Calculated properties

Within harmonic transition-state theory on r2SCAN+rVV10//rev-vdW-DF2, the reaction AlCl3* → AlCl2* + Cl* on Al-terminated θ-CuAl2(001) precovered with 2.2 dmap per nm² (1.83 nm² cell, dmap: 1-dimethylamino-2-propoxide) (remark: the same calculation in rev-vdW-DF2 missed its lab check on clean surfaces' barriers; the surface itself rearranges; the layer rearranges into a higher form than its reference, and a lower one may exist; may be too fast, as any rise to the separated fragments isn't counted) is found to have a log10 of the forward rate constant in s⁻¹ at 200 °C of 6.5, a log10 of the forward rate constant in s⁻¹ at 300 °C of 7.5 and a log10 of the forward rate constant in s⁻¹ at 400 °C of 8.3. O$_2$* → 2 O* on CO-precovered Ru(0001) (5.9 CO/nm²) (1.02 nm² cell) was studied in harmonic transition-state theory on r2SCAN+rVV10//rev-vdW-DF2 (remark: the same calculation in rev-vdW-DF2 missed its lab check on clean surfaces' barriers; an adsorbed state may be short-lived; no saddle, as the path falls straight to the products), where its log10 of the forward rate constant in s⁻¹ at 200 °C equals 12.1, its log10 of the forward rate constant in s⁻¹ at 300 °C equals 12.2 and its log10 of the forward rate constant in s⁻¹ at 400 °C equals 12.3. Within harmonic transition-state theory on r2SCAN+rVV10//rev-vdW-DF2, Al(acac)(CH$_3$)_ad → Al(acac)_ad + CH$_3$_ad on rhodium (100) (acac: acetylacetonate) (remark: the same calculation in rev-vdW-DF2 missed its lab check on barriers) is found to have a log10 of the forward rate constant in s⁻¹ at 200 °C of 5.4, a log10 of the forward rate constant in s⁻¹ at 300 °C of 6.5, a log10 of the forward rate constant in s⁻¹ at 400 °C of 7.3 and a log10 k$_b$ (s⁻¹ per site, unit coverages) at 300 °C of 8.0. Within harmonic transition-state theory on rev-vdW-DF2, the decomposition of surface-bound CH$_2$CCHC to surface-bound CHCCHC and hydrogen adatom on Ir(100) (remark: this method missed its lab check on barriers) is found to have a log10 of the forward rate constant in s⁻¹ at 200 °C of 12.9, a log10 of the forward rate constant in s⁻¹ at 300 °C of 12.9, a log10 of the forward rate constant in s⁻¹ at 400 °C of 12.9 and a log10 k$_b$ (s⁻¹ per site, unit coverages) at 300 °C of 6.7. Within harmonic transition-state theory on RPBE//rev-vdW-DF2, the reaction MoH2Cp2* + H* → MoHCp2* + H2* on Mo/Si-terminated tetragonal MoSi2(110) is found to have a log10 of the forward rate constant in s⁻¹ at 200 °C, per site at unit coverages of 8.6, a log10 of the forward rate constant in s⁻¹ at 300 °C, per site at unit coverages of 9.2, a log10 of the forward rate constant in s⁻¹ at 400 °C, per site at unit coverages of 9.7 and a log10 k$_b$ (s⁻¹ per site, unit coverages) at 300 °C of 10.6. O abstraction from HCOOH* forming CHOH* and O* on Mo(321) functionalized with 1.8 acac per nm² (1.67 nm² cell, acac: acetylacetonate) was studied in harmonic transition-state theory on rev-vdW-DF2 (remark: this method missed its lab check on clean surfaces' barriers; the layer has a lower arrangement that the search missed), where its log10 of the forward rate constant in s⁻¹ at 200 °C equals 7.6, its log10 of the forward rate constant in s⁻¹ at 300 °C equals 8.5, its log10 of the forward rate constant in s⁻¹ at 400 °C equals 9.1 and its log10 k$_b$ (s⁻¹ per site, unit coverages) at 300 °C equals -1.9. Within harmonic transition-state theory on r2SCAN+rVV10//rev-vdW-DF2, the reaction Ni(acac)2* → Ni(CH3C(O)CC(CH3)O)(acac)* + H* on Al/Ni-terminated NiAl(110) precovered with 4.9 C2H5 per nm² (1.64 nm² cell, acac: acetylacetonate) (remark: the same calculation in rev-vdW-DF2 missed its lab check on clean surfaces' barriers; may be too fast, as any rise to the separated fragments isn't counted) is found to have a log10 of the forward rate constant in s⁻¹ at 200 °C of -8.4, a log10 of the forward rate constant in s⁻¹ at 300 °C of -5.1, a log10 of the forward rate constant in s⁻¹ at 400 °C of -2.9 and a log10 of the reactive sticking probability at 300 °C, assuming no blocking by the layer of -16.5.